DFT results

Compound  Method  Remark  Result
PtSSe on HfSSe  r²SCAN+rVV10  -  binding energy 14.6 meV/Å²; spacing 3.46 Å; interface dipole -0.0468 eV
Cd3W–a-Al2O3 interface  r2SCAN  a learned potential made the glass; this method failed a lab check: effective work function on HfO₂  effective work function 3.82 eV
MgBr2/MgPSe3 heterobilayer  r²SCAN+rVV10 with HSE06 band edges  -  electron barrier from the lower sheet into the upper 1.39 eV
phosphorene/HfNI heterobilayer  r²SCAN+rVV10 with HSE06 band edges  this method failed a lab check: barrier for holes  hole barrier from the lower sheet into the upper 0.137 eV
junction between KTaO3 and PbHfxTi1−xO3 (x = 0.75), strained to YInO3 (001)  a dielectric-dependent hybrid + SOC  this method failed a lab check: barrier for electrons  electron barrier from the first layer into the second 0.324 eV
MgCu2 (110) (Fd-3m)/RbSmO2 (10-14) (R-3m) junction  r²SCAN+rVV10  -  shortest distance across 1.96 Å; interface dipole 3.24 eV
LaNi2 (110) (Fd-3m)/GeO2 (10-11) (P3121) junction  r²SCAN+rVV10  -  shortest distance across 2.26 Å
Ir (111) on a rock salt-type NaCl (110) substrate  r²SCAN+rVV10  -  spacing 2.64 Å